Calculated properties

cubic Rb<sub>3</sub>Bi
functional: DFT-r2SCAN
computed band gap: 0.55 eV

tetragonal thorium osmium aluminum phosphide ThOsAl<sub>2</sub>P [I4mm]
functional: DFT-r2SCAN
shear modulus: 59 GPa
Young's modulus: 150 GPa

monoclinic rubidium bismuth iron oxide RbBiFe<sub>2</sub>O<sub>5</sub> [P2/c]
functional: r2SCAN+U
magnetic moment: 0.00 μB per atom

HfFe4Si2 [Pnnm]
functional: DFT-r2SCAN
shear modulus: 82.5 GPa
Young's modulus: 212 GPa

cubic cesium lead copper chloride Cs<sub>2</sub>PbCuCl<sub>6</sub> [Fm-3m]
functional: r2SCAN+rVV10
density: 4.41 g/cm³
energy above competing phases: 14 meV/atom
cohesive energy: 3.31 eV/atom
states at Fermi level: 0.17 per eV per atom

NaGd2F7 [C2]
functional: DFT-PBE
density: 5.71 g/cm³
energy above competing phases: 43 meV/atom
cohesive energy: 5.41 eV/atom

U2CuGa3 [Pmm2]
functional: DFT-r2SCAN
formation energy: -0.24 eV per atom

tetragonal titanium tantalum vanadium carbide Ti<sub>2</sub>Ta<sub>2</sub>VC<sub>5</sub> [I4/mmm]
functional: DFT-r2SCAN
formation energy: -0.79 eV per atom

orthorhombic copper iron sulfide [Pna2<sub>1</sub>]
functional: DFT-r2SCAN
formation energy: -0.53 eV per atom
expt.: CuFeS2 (chalcopyrite, I-42d): formation enthalpy -186 kJ/mol, or -0.48192 eV/atom (298 K)

rhombohedral potassium thallium chloride KTlCl<sub>2</sub> [R-3m]
functional: DFT-HSE06
computed least direct gap: 4.67 eV

VI2 [R-3m]
functional: r2SCAN+rVV10
largest atomic moment: 2.63 μB
magnetisation: 0.00 T
lead of parallel spins over the best other order: -9 meV per magnetic atom

ZnFeGe2O6 [C2/c]
functional: r2SCAN+U
formation energy: -1.79 eV per atom

tetragonal rubidium manganese fluoride Rb<sub>4</sub>Mn<sub>3</sub>F<sub>12</sub> [I4<sub>1</sub>/amd]
functional: r2SCAN+U
formation energy: -3.01 eV per atom

corundum-type chromium(III) oxide
functional: r2SCAN+U
largest atomic moment: 2.40 μB
magnetisation: 0.00 T
lead of parallel spins over the best other order: -46.1 meV per magnetic atom
expt.: ordered moment 2.8 μB (corundum, for Cr, neutron diffraction)

monoclinic magnesium vanadium hydride Mg<sub>2</sub>V<sub>4</sub>H<sub>13</sub> [P2/m]
functional: DFT-PBE
volume: 6.4 Å³ per atom

orthorhombic hafnium tantalum silicide HfTaSi [Pnma]
functional: DFT-r2SCAN
bulk modulus: 179 GPa
shear modulus: 103 GPa
Young's modulus: 260 GPa

cubic thulium gold oxide Tm<sub>3</sub>AuO [Pm-3m]
functional: DFT-PBE
remark: 4f moments left out
magnetic moment: 0.00 μB per atom

tetragonal Sr<sub>2</sub>MgO<sub>2</sub>Cl<sub>2</sub> [I4/mmm]
functional: r2SCAN+rVV10
computed least direct gap: 4.54 eV

rhombohedral bismuth zirconium sulfide Bi<sub>2</sub>ZrS<sub>4</sub> [R-3m]
functional: r2SCAN+rVV10
volume: 24.0 Å³ per atom

Cs2C7N10 [P1]
functional: r2SCAN+rVV10
density: 2.58 g/cm³
energy above competing phases: 42 meV/atom
cohesive energy: 5.59 eV/atom

trigonal Ba-Hg-Pb compound BaHgPb [P3m1]
functional: DFT-r2SCAN
bulk modulus: 30 GPa

rhombohedral Cu<sub>3</sub>Cd(OH)<sub>6</sub>Cl<sub>2</sub> [R-3m]
functional: r2SCAN+rVV10
volume: 11.0 Å³ per atom

monoclinic W<sub>3</sub>TeSe<sub>2</sub>S<sub>3</sub> [Cm]
functional: r2SCAN+rVV10
formation energy: -0.66 eV per atom

MgW2O6 [P42/mnm]
functional: DFT-r2SCAN
volume: 10.9 Å³ per atom